Task: estimate the TASK result for InGaSnO5 in P2/m.
Answer: computed TASK band gap indirectness (E_dir − Eg) 0.00 eV

Q: What does r²SCAN+rVV10 give for the (111) surface of Y2GaAs in Cmcm?
A: The surface formation energy is 1.10 J/m².